Calculated properties

Compound	Space group	experimental value	Theory	Calculated band-gap energy [eV]
Nb3S4	No. 176	band gap 0 eV (a metal, no gap)	HSE06 hybrid DFT	0.00
Au2In2TeSe3	No. 5	-	HSE06 hybrid DFT	1.28
Cu4ScAl3(SO4)8	No. 12	-	r2SCANh	3.83
BaCo2(AsO4)2	No. 148	-	r2SCAN+U	2.95